Simulation summary

NbAs2 (niobium diarsenide) (C2/m), (100) in-plane biaxial strain of -1.5% | HISS+SOC | energy difference ΔE with respect to the unstrained lattice 7.368 meV atom⁻¹ | direction-averaged in-plane stress σip (positive for tension) -4.683 GPa
ordered AlP0.5As0.5 (P3m1), pressurized to 2 GPa | WC | calculated Eg (direct) 1.965 eV
Th4N4I3Br (I4mm) | r2SCAN | electron effective mass 0.84 m_0
CdSnF6 (P312) | HSE06 | calculated energy gap 6.2 eV